DFT results

monoclinic ordered ZnS0.25Se0.25Te0.5 [Cm], neutral oxygen in an interstitial position, 32-atom cell, μi = μi(pure element) by GGA-PBE => formation energy -0.2 eV
trigonal TaWS2Se2 [P3m1], neutral tantalum-on-tungsten antisite, 24-atom cell, μi = μi(pure element) by PBE+D3(BJ) => formation energy -0.7 eV
orthorhombic TaWMo2S8 [Pmm2], neutral molybdenum-on-sulfur antisite (next to 2 Mo and 1 W), 24-atom cell, μi = μi(pure element) by r2SCAN+rVV10 => formation energy 4.3 eV
tetragonal FePt4Ni3 [P-4m2], neutral iron-on-nickel antisite (next to 4 Ni and 8 Pt), 32-atom cell, μi = μi(pure element) by AM05 (remark: doubtful: it includes the strain energy of another functional's geometry) => formation energy -0.3 eV